Calculated properties

We ran revPBE+D3(BJ) on the NaBiS₂(11-20) surface [R-3m] (d_slab = 4.0 Å) and found that its valence band maximum below the vacuum level is 4.78 eV.